First-principles data

formula; symmetry; case; theory; remark; result
ZrAu2; I4/mmm; -; HISS; -; "electronic DOS in a window of about ±0.2 eV centered on the Fermi energy 0.374 states/eV per atom; mean carrier speed at the Fermi energy 2.557 10⁵ m/s"
Ce4Te3SeF4; I4mm; -; SevenNet-0 (machine-learned potential); -; bulk modulus B 56 GPa
Ga4TeSeS2; -; Sb substituting for Se in a sheet, 1 in 4; PBEsol; doubtful; CBM depth below vacuum 5.24 eV
InAlS2(010) surface; Ima2, #46; film 9.0 angstroms in thickness; LDA; -; IP 5.58 eV
Ga3AlP2Sb2(11-20) surface; P3m1, #156; film 10.2 angstroms in thickness; HSE06; -; CBM depth below vacuum 3.76 eV
Ti6Pb2O(10-10) surface; P-3m1, #164; film 10.3 angstroms in thickness; LDA; doubtful: it includes the strain energy of another functional's geometry; surface energy 1.61 J/m²
Sn3PtS7Te; R3m, #160; neutral point defect V_S (site 2 of 3), 24-atom simulation cell; TM; -; "computed largest spacing between adjacent energy levels near the Fermi level 0.636 eV; computed E_gap (HOMO-LUMO) 0.636 eV"
Li3ClI2; Imm2, #44; -; PET-OMat-S (machine-learned potential); without LO-TO splitting; highest phonon wavenumber at q = 0 (without LO–TO splitting) 343 1/cm
V2AlN; R-3m; (11-20) surface, 5.7 Å film; HSE06; -; electron work function 3.76 eV
In2GaPSb2(11-20) surface; P3m1, #156; film 8.7 angstroms in thickness; HSEsol; -; CBM depth below vacuum 3.78 eV
CuIrIn4; P4/mmm, #123; -; MS-PBEl; -; electronic DOS in a window of about ±0.4 eV centered on the Fermi energy 0.413 states/eV per atom
YRhAuAg; Pmmm, #47; point defect Cd_Ag, 1 in every 8 substituted; r2SCAN; -; "lattice parameter a 3.992 Å; lattice parameter b 4.151 Å; unit cell dimension c 4.413 Å; ⟨d⟩ from the doped site to its 12 NNs 2.976 Å; relative change in volume per atom 0.725 %"